## amorphous SiO2 with one OH group to six Si (modelled as Si36O75H6), one Kr atom, at one cell's bottleneck, in a ring of 10 Si and 10 O atoms, centred 0.55 Å from the nearest atom of the undisturbed glass, closest contact Kr to H 2.52 Å, at the transition state
r2SCAN+rVV10 results
remark: the glass is a bond-switching model
Bader charge of Kr: 0.02 e
largest displacement of an atom of the glass: 2.07 Å
strain energy of the glass: 1.61 eV

## reaction AlH3* + CuI* → AlH3I* + Cu* on Cu(111)
harmonic transition-state theory on rev-vdW-DF2 results
remark: this method missed its lab check on barriers; a bond is so stretched that an adsorbate may be little more than its pieces; close to its periodic image, so may depend on the cell's size; the barrier may be too low, as DFT didn't follow the whole path; no saddle was found on the path
log10 of the backward rate constant in s⁻¹ (300 °C, per site at unit coverages): 11.8

## zinc(II) oxide, Sn–vacancy defect pair (Sn_Zn–V_Zn), charge +1, spin 1/2, about C1 symmetry, nucleus: Zn with 4 O at 1.97 to 1.98 Å, 3.55 Å from the atom with the most spin
HSE results
remark: the isotropic part lacks core polarization
isotropic ⁶⁷Zn hyperfine coupling a: -1.89 MHz
axial ⁶⁷Zn hyperfine coupling b (A∥ = a + 2b): -0.11 MHz

## gas-phase reaction GeMe2(OH)2 → GeMe(OH)2 + Me
a collision-limit estimate on ωB97M(2)//PBE0-D3(BJ) results
remark: not checked against measurements
log10 of an upper bound on the high-pressure rate constant in s⁻¹ (200 °C): -19.0
log10 of an upper bound on the high-pressure rate constant in s⁻¹ (300 °C): -12.4
log10 of an upper bound on the high-pressure rate constant in s⁻¹ (400 °C): -7.8

## Ti3 cluster adsorbed on clean alpha-Al2O3(0001), most stable configuration found, no reaction with the surface
rev-vdW-DF2 results
remark: the same calculation in r2SCAN+rVV10 missed its lab check
binding energy per atom against isolated adatoms (positive if bound): 0.71 eV
energy to detach one atom as an isolated adatom: 1.21 eV
energy per atom relative to the bulk metal: 1.19 eV
binding energy per atom against free atoms (positive if bound): 4.20 eV

## Ru(0001)-(1×1)-H with H in all fcc hollows, surface Ru atom (bonded to 2 H and 9 Ru; level with the adsorbate-free surface's top heavy atom; one of 3 alike) beside reacted 1,3-dimethylimidazol-2-ylidene (turned into C5H9N2 (with H from the slab, with no bond to the surface)), coverage 0.99 × 10¹⁴ cm⁻²
RPBE ΔSCF on r2SCAN+rVV10 geometries results
remark: its lab check passed, but had no case like this; other products may be lower
core-level Ru 3d5/2 binding energy (from the Fermi level, calibrated to one measured line): 279.74 eV
core-level Ru 3d5/2 binding-energy shift (relative to the substrate's own line): -0.26 eV

## a-In-Ga-O (cation ratio In:Ga = 1:2), In atom (bonded to 5 O; 3.36 Å from the defect) at an O vacancy holding one H (charge -1; as H on metal; the missing O was bonded to 2 In and 2 Ga; nearest metals Ga at 1.9 Å, Ga at 2.4 Å, In at 2.5 Å, In at 2.6 Å and In at 2.7 Å)
HSE06 on r2SCAN geometries results
remark: such values missed their lab check, which had only other elements; a learned potential made the glass; metals trap two of the electrons, and in HSE06 such forms are almost never as stable as charge +1
quadrupole coupling C_Q of ¹¹⁵In: 308 MHz

## amorphous InGaZnO_x (In/Ga/Zn molar ratio 2/1/1), In atom (bonded to 4 O at 2.01 to 2.12 Å), defect-free, melt-quenched sample 7
r2SCAN with semicore states results
remark: such values missed their lab check, which had only other elements; a learned potential made the glass
quadrupole coupling C_Q of ¹¹⁵In: -289 MHz

## Al3V [I4/mmm], Al vacancy, site of multiplicity 4 and symmetry -4m2, D022 structure
r²SCAN results
relaxation volume (108-site supercell): -3.4 Å³

## t-HfO2 (101) slab in vacuum (P42/nmc, 6 cation layers), indexed on a 3.6 × 3.6 × 5.2 Å cell, bare, doped with 1 Si for Hf per 45 Å² cell, dopants in the middle layers
r2SCAN+rVV10 results
remark: not checked against measurements; the k-mesh can miss a band edge
ionisation energy (face with the higher vacuum level): 7.05 eV
ionisation energy (face with the lower vacuum level): 6.93 eV
electron affinity (face with the higher vacuum level): 2.72 eV
electron affinity (face with the lower vacuum level): 2.61 eV
theoretical band gap (counting any surface states): 4.32 eV

## Rh-on-Rh(111) thermal ALD (RhCp(CO)2 → O3 → H2), doses: 10 Pa for 2 s then 100 Pa for 10 s then 100 Pa for 10 s, with 5 s purges
a mean-field microkinetic model on rev-vdW-DF2 (worse than guessing on published processes) results
remark: this model missed its lab check; the model has no sink for the precursor's carbon, so any that stays limits growth; no sign that the precursor is stable; the precursor may go on decomposing, so the real window may end far lower; the film may be impure
highest temperature of the ALD window (scanned from 50 to 400 °C): 400 °C

## amorphous InGaZnO4 with 6.9 OH per nm², N atom (bonded to 2 C and Si, and to Ga of the surface) of intact adsorbed SiH(NMe2)3, coverage 0.86 per nm²
HSE06 ΔSCF on r2SCAN+rVV10 geometries results
remark: its lab check passed, but had no case like this; one small patch, and a learned potential made the glass; the surface is metastable, as it has a lower form; at best metastable, as a reacted form is lower
core-level N 1s binding energy (from the vacuum level of the adsorbate-free surface, calibrated to one measured line): 404.21 eV